1. Lu3Ru2Ge3 (Cmcm), r2SCAN structure, axes a < b < c: DFT-PBEsol Sharvin conductance per unit area through the (111) plane 0.288 ×10¹⁵ S/m²
2. L12 TiPt3 (Pm-3m), r2SCAN structure: DFT-PBEsol Sharvin conductance per unit area through the (001) plane 0.201 ×10¹⁵ S/m², Sharvin conductance per unit area through the (110) plane 0.217 ×10¹⁵ S/m², Sharvin conductance per unit area through the (111) plane 0.221 ×10¹⁵ S/m²
3. ScAuAl (P-62c), r2SCAN structure: LAK Sharvin conductance per unit area through the (0001) plane 0.361 ×10¹⁵ S/m², Sharvin conductance per unit area through the (10-10) plane 0.197 ×10¹⁵ S/m², Sharvin conductance per unit area through the (11-20) plane 0.190 ×10¹⁵ S/m², Sharvin conductance per unit area through the (10-11) plane 0.313 ×10¹⁵ S/m²
4. BaPdSi (P213), r2SCAN structure: DFT-HSE06 Sharvin conductance per unit area through the (001) plane 0.157 ×10¹⁵ S/m², Sharvin conductance per unit area through the (110) plane 0.164 ×10¹⁵ S/m², Sharvin conductance per unit area through the (111) plane 0.166 ×10¹⁵ S/m²